transition-state theory on optB88-vdW//r2SCAN+rVV10 (no better than guessing on published processes) predicts that the initial uptake of bis(ethylcyclopentadienyl)ruthenium after the inhibitor trimethoxy(propyl)silane (100 Pa; a full layer wherever it stays) on bare W(110) vs. methylated amorphous SiO2 standing in for SiOCH, σ(Si-CH3) = 2.8 nm⁻², σ(OH) = 1.4 nm⁻² (at 10 Pa precursor) (remark: r2SCAN+rVV10 missed its lab check on sticking probabilities; first steps on ideal surfaces, not a film's selectivity; one patch of a glass that a learned potential made; the limits are for a further step that takes 1 s or no time; the slab may have a lower form; this approach missed its lab check on selectivity) has a lower limit of log10 of the uptake-rate ratio W(110)/SiOCH at 150 °C of 8.5 and an upper bound for the uptake rate on W(110) relative to that on SiOCH, as log10, at 150 °C of 18.1.